| Crystal | System | Functional | Remark | Result |
|---|---|---|---|---|
| missing N atom near the interface of an Al<sub>2</sub>O<sub>3</sub> film on Al<sub>0.25</sub>Ga<sub>0.75</sub>N(0001) | 0.9 Å into the Al<sub>0.25</sub>Ga<sub>0.75</sub>N from interface 2 (N-face (000-1) Al<sub>0.25</sub>Ga<sub>0.75</sub>N against Al<sub>2</sub>O<sub>3</sub>), site bonded to 1 Al + 3 Ga | TASK | one site in one model; the defect moves or rebonds away from this site; includes a wider rearrangement of the stack; not converged with the cell's size; the same calculation in HSE06 missed its lab check | transition level above valence band of Al0.25Ga0.75N (+3/+1) 0.47 eV |
| O interstitial near SiO<sub>2</sub> on both polar faces of Al<sub>0.25</sub>Ga<sub>0.75</sub>N | 5.1 Å into the Al0.25Ga0.75N from interface 2, the N face, (000-1), of Al0.25Ga0.75N against SiO2, bonded to 2 Al + 2 Ga at charge +2, bonded to 3 Al at charge -2 | HSE | one site in one model; a metastable level; not converged with the cell's size; this method missed its lab check | transition level above valence band of Al0.25Ga0.75N (-1/-2) 2.12 eV; transition level below conduction band of Al0.25Ga0.75N (-1/-2) 1.60 eV; transition level above valence band of amorphous SiO2 (-1/-2) 3.07 eV; transition level below conduction band of amorphous SiO2 (-1/-2) 4.41 eV |
| •N≡Si2Ga dangling bond with an added H, near the interface of Si<sub>3</sub>N<sub>4</sub> on polar-face Al<sub>0.25</sub>Ga<sub>0.75</sub>N | 1.1 Å inside a-Si<sub>3</sub>N<sub>4</sub>, from interface 1, the metal face (0001) of Al<sub>0.25</sub>Ga<sub>0.75</sub>N against Si<sub>3</sub>N<sub>4</sub> | TASK | one site in one model; one charge is only metastable; the glass itself may hold the carrier; a lower structure may be missing; the carrier is trapped on other atoms nearby; the same calculation in HSE06 missed its lab check | transition level above valence band of Al0.25Ga0.75N (+1/0) 0.31 eV |